Simulation summary

- (NH2 + H)/Si(100)-(2×1) (one pair per dimer, all NH2 on one side of the row), F atom (bonded to Si of the surface; one of 3 alike) of reacted NF3 (split into N (on Si) and 3 × F (on Si)), coverage 0.85 per nm²: r2SCAN+rVV10 (remark: other products may be lower) bond length F-Si (to the surface) 1.62 Å, height above the adsorbate-free surface's top heavy atom 0.7 Å
- 4H-SiC (space group P63mc), F on C's site next to N on C's site, 4H polytype, charge -1, C1 symmetry: r²SCAN bond length F-Si (the shortest at the defect) 1.639 Å, mean distance from N to 2 Si neighbours (for the defect's N) 1.751 Å, net spin moment 1 μB
- fluorinated wurtzite ZnO(10-10) with 11.9 F per nm², surface F atom (bonded to Si of the adsorbate; 0.1 Å above the adsorbate-free surface's top heavy atom) beside reacted SiH2Cl2 (split into ClFH2Si (with F from the slab, with no bond to the surface) and Cl (on Zn)), coverage 0.75 per nm²: r2SCAN+rVV10 (remark: the surface is metastable, as it has a lower form; other products may be lower) bond length F-Si (to the adsorbate) 1.62 Å
- bare monoclinic HfO2(001), F atom (bonded to Si) of intact adsorbed SiF4, coverage 0.95 per nm²: r2SCAN+rVV10 (remark: the surface is metastable, as it has a lower form; at best metastable, as a reacted form is lower; a bond of the surface opens) bond length F-Si 1.56 Å, height above the adsorbate-free surface's top heavy atom 2.6 Å
- bare C54-TiSi2(001), F atom (bonded to Si) of intact adsorbed SiF2, coverage 0.64 per nm²: r2SCAN+rVV10 (remark: the thin slab distorts; the surface is metastable, as it has a lower form; a bond of the surface opens) bond length F-Si 1.60 Å, height above the adsorbate-free surface's top heavy atom 3.3 Å